r²SCAN gives an O atom (bonded to 3 In and 1 Zn; 3.61 Å from the defect) at interstitial H (charge +1; as a hydroxyl; nearest metals Zn at 2.3 Å, In at 2.6 Å, In at 2.8 Å, In at 2.9 Å and Zn at 3.2 Å) in amorphous In-Zn-O with In:Zn = 1:2 (remark: such values missed their lab check; a learned potential made the glass) a quadrupole coupling C_Q of ¹⁷O of 2.41 MHz and a field-gradient asymmetry η of 0.27. ωB97M-V//r2SCAN+rVV10 gives benzene adsorbed on α-quartz SiO2(0001) with 9.7 geminal silanols per nm² (non-dissociative adsorption, θ = 0.70 nm⁻²) (remark: the same calculation in r2SCAN+rVV10 missed its lab check) an adsorption energy (negative if bound) of -0.38 eV. DD-PBE0 predicts that self-trapped holes (peroxide, charge state +2) in amorphous In-Zn-O (In:Zn = 1:1) (mean of sites at the valence band edge, Fermi level at the conduction band edge, with respect to the perfect film) (remark: a learned potential made the glass; not checked against measurements, and a related check on crystals missed) has a formation energy (charge +2) of 2.90 eV. HSE06 gives interstitial Li in rutile TiO2 (P42/mnm) (remark: a lower state may be missing; a further charge may be stable; this method missed its lab check) a highest stable charge of 1 e and a lowest stable charge of 0.00 e. r²SCAN gives off-center substitutional H at the Si site in hexagonal NbSi₂ (niobium disilicide) (No. 180) (remark: another form has nearly the same energy) a relaxation volume (243-site supercell) of -0.4 Å³, a distance from the defect atom to the nearest Si atom of 1.68 Å, a displacement of the H defect atom from the center of its site of 1.05 Å and a Bader charge of the H defect atom of -0.57 e. DD-r2SCAN + one-dimensional multiphonon theory with HSE06 coupling predicts that a vacancy of O in wurtzite ZnO (P63mc) (net spin 0 μB at charge +2 and 1 μB at charge +1) (remark: one charge is never the lowest (negative U); from an extrapolated curve; near or past the s-wave limit, so it only shows fast capture; such values missed their lab check badly, and real capture can be far faster) has a direct multiphonon capture cross-section at 300 K (electron capture at charge +2) of 1.1e-11 cm². PBEsol on rescaled r2SCAN geometries predicts that a free-standing (100) nanofilm (thickness 0.71 nm) of cubic CoSi₂ (cobalt disilicide) (No. 225) (thickness 5 atomic layers, two Si-terminated surfaces, plus an ordered top-side Cl adlayer, areal density 7.1 at./nm²) (remark: not checked against measurements) has an adsorption energy per Cl atom (against ½ Cl2, negative if bound, without zero-point energy) of -2.04 eV. PBEsol gives a 5-atom Cu cluster on a free monolayer of MoS2, with one top S in 16 missing (lowest form found, unreacted with the surface) (remark: the same calculation in r2SCAN+rVV10 missed its lab check) an energy per atom relative to the bulk metal of 1.08 eV and a binding energy per atom against free atoms (positive if bound) of 2.99 eV.